First-principles data

formula; system; method; remark; result
the aqueous cleavage of the Si-N bond of SiF3-NH2 (a cluster model of silicon nitride) by water; 3 further explicit waters, in pure water, associative path; ωB97M-V/C-PCM//B3LYP-D4; "this method missed its lab check; ωB97M-V's Si-N barriers are far below those from measured etch rates"; "maximum Gibbs energy rise from the reactants or any on- or off-path minimum to a later transition state at 25 °C 34.7 kJ mol⁻¹; decadic logarithm of the Eyring–Polanyi rate per bond in s⁻¹ at 25 °C in neat water 6.7"
gaseous ReO2(OH); name: hydroxodioxorhenium; r2SCAN-D4//ωB97X-D3(BJ); not checked against measurements; "vertical ionisation energy (VIE) 9.42 eV; IP_ad 9.22 eV; EA (vertical) 1.12 eV; EA_adiab 1.76 eV; first VDE of the corresponding monoanion 2.21 eV"
Si2N2O glass; reaction Si-N + H2O → Si-OH + H-N of one molecule with one Si-N bond, attack on the Si of an SiN4 unit at one 1.79 Å bond chosen for a low saddle point, leaving N shared by 3 Si at 93° and 156° to that bond; PBE0-D3(BJ) on r2SCAN+rVV10 geometries; "barely checked against measurements; a learned potential made the glass; probably about 0.2 eV too low, to judge by coupled cluster on molecules"; "energy of the activated complex relative to the free gas and the bare glass -0.03 eV; activation energy Ea from the lowest-energy pre-reaction state at the bond 0.38 eV"
the gas-phase dissociative ionization e⁻ + Hdmae → NMe2 + CH2CH2OH⁺ (rearranged) + 2 e⁻; parent molecule: 2-dimethylaminoethanol; r2SCAN-D4//ωB97X-D3(BJ); -; Eth (thermochemical, 0 K) 9.46 eV